Calculated properties

## Pb2TiSnO6 (space group I4mm)
MACE-MPA-0+D3(BJ) (machine-learned potential) results
highest zone-centre vibration of the computed cell: 752.5 cm⁻¹

## BaCaMg4Bi4 (space group Cmmm)
PET-OMAD-S (machine-learned potential) results
highest zone-centre vibration of the computed cell: 271.5 cm⁻¹

## CsKHgTe (space group P4222, tetragonal)
MACE-MPA-0 (machine-learned potential) results
highest zone-centre vibration of the computed cell: 127.4 cm⁻¹

## Ti2NbWCo2 (space group I4/mmm, tetragonal)
SevenNet-0 (machine-learned potential) results
highest zone-centre vibration of the computed cell: 200.6 cm⁻¹
energy of mixing from Ti3WCo2 and Nb3WCo2 in the P4/mmm structure: -0.436 meV/atom

## CaMg3Ti4O12 (space group Pm, monoclinic)
MACE-MPA-0 (machine-learned potential) results
highest zone-centre vibration of the computed cell: 788.8 cm⁻¹

## V2Co2SiGe (space group P-4m2, tetragonal)
PBEsol results
highest zone-centre vibration of the computed cell: 397.3 cm⁻¹
energy of mixing from VCoSi and VCoGe in the F-43m structure: 0.567 meV/atom

## K2InGaTe4 (space group I-4, tetragonal)
SevenNet-0 (machine-learned potential) results
highest zone-centre vibration of the computed cell: 183.0 cm⁻¹

## RbKNaCuF6 (space group F-43m, cubic)
LDA+U results
highest zone-centre vibration of the computed cell: 542.4 cm⁻¹
largest spin moment on one atom: 1.115 μB

## PbCl2F (space group I4/mmm, tetragonal)
PET-MAD-S 1.6 (machine-learned potential) results
highest zone-centre vibration of the computed cell: 395.7 cm⁻¹

## Sc4Nb4BiAs3 (space group Amm2, orthorhombic)
SevenNet-l3i5 (machine-learned potential) results
highest zone-centre vibration of the computed cell: 228.2 cm⁻¹
energy of mixing from ScNbBi and ScNbAs in the I4/mmm structure: 29.34 meV/atom

## BaCu2InSe3S (space group Cm, monoclinic)
MACE-MPA-0 (machine-learned potential) results
highest zone-centre vibration of the computed cell: 287.1 cm⁻¹
energy of mixing from BaCu2InS4 and BaCu2InSe4 in the I-42m structure: -1.772 meV/atom

## ordered Hf0.5Zr0.5Ir2 (space group F-43m, cubic)
HSE06 results
highest zone-centre vibration of the computed cell: 257.7 cm⁻¹
Poisson's ratio (Hill average): 0.280
longitudinal speed of sound in a polycrystal: 5.189 km/s
transverse speed of sound in a polycrystal: 2.867 km/s
elastic Debye temperature: 373.4 K

## ordered CuI0.5Cl0.5 (space group P-4m2, tetragonal)
r²SCAN results
highest zone-centre vibration of the computed cell: 203.6 cm⁻¹

## Bi4MoWO12 (space group Cm, monoclinic)
PET-OMat-S+D3(BJ) (machine-learned potential) results
highest zone-centre vibration of the computed cell: 822.6 cm⁻¹

## GeScBiTe4 (space group I-4m2)
PET-OMat-S (machine-learned potential) results
highest zone-centre vibration of the computed cell: 222.7 cm⁻¹

## CaMg5AlIn (space group C2/c, monoclinic)
PBEsol results
highest zone-centre vibration of the computed cell: 282.2 cm⁻¹

## Cs2NaLaBr5Cl (space group I4mm, tetragonal)
PBEsol results
highest zone-centre vibration of the computed cell: 247.8 cm⁻¹

## ordered In0.5Ga0.5S (space group I4/mcm, tetragonal)
PET-OMat-S (machine-learned potential) results
highest zone-centre vibration of the computed cell: 359.8 cm⁻¹

## Sn3PbF12 (space group P4/mmm)
PET-MAD-S 1.6 (machine-learned potential) results
highest zone-centre vibration of the computed cell: 589.4 cm⁻¹

## Na3AuCo4O8 (space group Imm2, orthorhombic)
PBEsol results
highest zone-centre vibration of the computed cell: 643.7 cm⁻¹

## Y2Ir6B (space group Fm-3m, cubic)
PBEsol results
highest zone-centre vibration of the computed cell: 618.4 cm⁻¹
Poisson's ratio (Hill average): 0.280
longitudinal speed of sound in a polycrystal: 5.024 km/s
transverse speed of sound in a polycrystal: 2.776 km/s
elastic Debye temperature: 373.0 K

## Co2Ni2PdSi10 (space group Imm2)
GFN1-xTB (tight binding) results
highest zone-centre vibration of the computed cell: 375.9 cm⁻¹

## LaCrCl3F3 (space group Fmm2)
PBEsol results
highest zone-centre vibration of the computed cell: 537.2 cm⁻¹
largest spin moment on one atom: 2.459 μB

## Bi2In2GaSbSe9 (space group Cm, monoclinic)
PET-OMat-S+D3(BJ) (machine-learned potential) results
highest zone-centre vibration of the computed cell: 207.7 cm⁻¹

## AgAu3In8 (space group P422)
HSE06 results
highest zone-centre vibration of the computed cell: 151.4 cm⁻¹
energy of mixing from AgIn2 and AuIn2 in the I4/mcm structure: -4.440 meV/atom

## Y4BiP3S4 (space group I-42m)
PET-OMat-S (machine-learned potential) results
highest zone-centre vibration of the computed cell: 275.1 cm⁻¹

## Cu3Au3Ag2In6Sn2 (space group Fmm2, orthorhombic)
PET-MAD-S 1.6 (machine-learned potential) results
highest zone-centre vibration of the computed cell: 176.8 cm⁻¹
energy of mixing from Au3AgIn3Sn and Cu3AgIn3Sn in the Pmm2 structure: 16.8 meV/atom

## TaTi5In2 (space group I4/mmm)
PET-OMAD-S (machine-learned potential) results
highest zone-centre vibration of the computed cell: 231.1 cm⁻¹
energy of mixing from Ti3In and Ta3In in the P4/mmm structure: -46.31 meV/atom

## Cd4Hg4Se2TeS5 (space group Cm)
SevenNet-0+D3(BJ) (machine-learned potential) results
highest zone-centre vibration of the computed cell: 267.6 cm⁻¹
energy of mixing from Cd2Hg2SeTe3 and Cd2Hg2SeS3 in the P3m1 structure: 0.857 meV/atom

## Pt6TeSe5 (space group R32, rhombohedral)
PET-MAD-S 1.6 (machine-learned potential) results
highest zone-centre vibration of the computed cell: 190.8 cm⁻¹

## Zn2Sn2SiGeO10 (space group C2)
rigid-ion Morse (force field) results
highest zone-centre vibration of the computed cell: 933.4 cm⁻¹
energy of mixing from ZnSnGeO5 and ZnSnSiO5 in the C2/c structure: 3.984 meV/atom

## Fe6Co3Ni3Pt2 (space group Amm2)
SevenNet-0 (machine-learned potential) results
remark: doubtful: it relaxed to a cell whose proportions differ from the given one's by over 8%
highest zone-centre vibration of the computed cell: 249.9 cm⁻¹